Calculated properties

Calculations on B on Al's site next to Ca on Al's site in wurtzite AlN in P63mc (charge -1, Cs symmetry) with PBEsol at r2SCAN's lattice yield a shortest B–N bond length at the defect of 1.459 angstrom.